DFT results

Formula & Symmetry & Case & Method & Result \\
\hline
SnPbO2 & Pmn21 & 2 + 2 superlattice & r2SCAN+rVV10 & hole effective mass mh* harmonically averaged over directions 1.163 m0 \\
Ti2Pd3Pt3 & R-3m & 2 + 2 superlattice & DFT (PBEsol) & average volume per atom 14.6 Å3/atom \\
SnAsSe3 & - & sheet & HSE06+D3(BJ) & work function φ 5.19 eV \\
Mg1 Mn1 Mo2 O8 & P2, no. 3 & superlattice, 1/1 stacking & SCAN+rVV10 & magnetization M 0.42 μB per atom \\
Al1 Ca2 La2 Zn2 & R-3m, no. 166 & superlattice, 2/2 stacking & DFT-LDA & calculated energy band gap 0.00 eV \\
Ir3Rh3Sn2 & R-3m & 1 + 1 superlattice & LAK & average DOS within approximately ±0.4 eV of the Fermi level 0.938 states/eV per atom \\
C1 Hf2 Se1 & R3m, no. 160 & - & RPA@r2SCAN & ΔHf -1.26 eV per atom \\
Sc2GeTe & R-3m & - & PET-OMat-S (machine-learned potential) & elastic stiffness coefficient c44 49.66 GPa; polycrystalline Poisson's ratio ν (Hill average) 0.252; longitudinal sound speed in the polycrystalline material 4.700 km/s; vt (polycrystal) 2.706 km/s; Debye temperature from elastic constants 312.4 K \\